Computed values

Crystal & Space group & Case & Functional & Remark & Electron effective mass m* [m_e] \\
\hline
vacancy-ordered double perovskite cesium hexachloroplatinate & - & uniaxial strain ∥ [110]: +1.6% & vdW-DF3-opt1 & doubtful & 0.72 \\
C16F8I2 & P21/c & at 2 GPa & PBEsol+D3 & doubtful & 2.58 \\
Mg2Zn3S5 & Imm2 & +1% uniaxial deformation along [010], cell otherwise fixed & DFT (r2SCAN) & - & 0.23 \\
hexachlorobenzene (C6Cl6) & - & biaxially strained by +1% in the (100) plane & TASK & doubtful & 5.19 \\
CsIH6 & R-3m & - & DFT (r2SCAN) & - & 0.40 \\
lutetium fluoride & P63/mmc & - & WC & - & 0.44 \\
PbB2ZrO6 & R-3 & - & HSEsol & doubtful & 0.70 \\
Hg2Zn5S7 & I-4m2 & biaxially strained by -2% in the (001) plane & DFT (r2SCAN) & - & 0.19 \\
zinc blende aluminum nitride & - & sheared by +1.5% between the [110] and [001] axes & DFT (LDA) & doubtful & 0.37 \\
Mo2W2S7Te & P3m1 & uniaxial strain ∥ [11-20]: +0.8% & GFN1-xTB (tight binding) & - & 0.58 \\
C2H6N4O2 & P21/c & - & r²SCAN+rVV10 & doubtful & 1.73 \\
Na5H4F & R-3m & - & DFT (r2SCAN) & - & 0.51 \\
C20H17N3O3 & P1 & under 0.5 GPa & mTASK & doubtful & 7.57 \\
Ga3Se2S & P3m1 & - & rev-vdW-DF2 & - & 0.14 \\
OF2 & Pnma & at 6 GPa & r²SCAN+D3(BJ) & doubtful & 1.54 \\
C4H6AuF6N2P & Pa-3 & uniaxial strain ∥ [110]: +2% & rVV10 & doubtful: the cells may differ in a second way, such as a distortion that only some of them made, so their differences needn't come from the stated change & 2.07 \\
TaCoSi & F-43m & - & DFT (r2SCAN) & - & 1.49 \\
C8H12N4 & P-1 & -2.4% uniaxial strain along [001] & vdW-DF-cx & - & 4.24 \\
MgAl2Te4 & Ama2 & - & DFT (LDA) & - & 0.18 \\
lithium trisilicate & Pbcm & uniaxial strain ∥ [100]: +0.8% & hybrid DFT (HSE06) & - & 0.55 \\
C7H5NO5 & P-1 & biaxially strained by -0.8% in the (100) plane & r²SCAN+D3(BJ) & doubtful & 3.43 \\
CaSbAsO6 & P312 & - & DFT (r2SCAN) & - & 0.43 \\
Al2SeSCl2 & Pm & uniaxial strain ∥ [010]: -2.4% & r²SCAN+D3(BJ) & - & 0.47 \\
C8H8Br4 & P21/c & under 1.5 GPa & r²SCAN+D3(BJ) & doubtful & 2.16 \\
LaY3Ge2Mo2O16 & C2 & biaxially strained by +3% in the (010) plane & TASK & doubtful & 3.25 \\
C20H10N2 & P-1 & under 4 GPa & r²SCAN+D3(BJ) & - & 2.02 \\
CsCdCoH6 & P312 & - & hybrid DFT (HSE06) & doubtful & 1.00 \\
Mg5HgSTe5 & Pmm2 & - & DFT (r2SCAN) & - & 0.21 \\
manganese hexafluorotitanate & Fm-3m & - & DFT (LDA) & doubtful & 2.21 \\
YScIn2N4 & I-4m2 & - & DFT-PBEsol & - & 0.19 \\
CTe2 & Pa-3 & - & rev-vdW-DF2 & - & 2.15 \\
C8H32N4O16P4 & I-4 & under 4 GPa & optB86b-vdW & - & 1.22 \\